First-principles data

[HSE06] D88 pentatitanium trisilicide, point defect Cd_Si, 1 in 12: energy of substitution = 3.26 eV